Simulation summary

HfS2 (P-3m1) with 11.1% V substitution for Hf (1.7×10²¹ cm⁻³), bulk layered crystal, periodic array of neutral dopants, at the undoped r2SCAN+rVV10 lattice, no spin-orbit coupling by r²SCAN on r²SCAN+rVV10 geometries (remark: not checked against measurements; the valence band edge is ill-defined) => calculated mean energy of the second-lowest majority-spin impurity band in the gap above the valence band edge 0.65 eV, calculated lower edge of the second-lowest majority-spin in-gap impurity band relative to the valence band maximum 0.55 eV, calculated top of the second-lowest in-gap impurity band (majority spin) vs. VBM 0.68 eV, occupation of the second-lowest majority-spin in-gap impurity band 0.0 %, fraction on the vanadium atom of the second-lowest majority-spin impurity band in the gap 79 %, fraction of the second-lowest majority-spin in-gap impurity band localized on the neighbors of V 10 %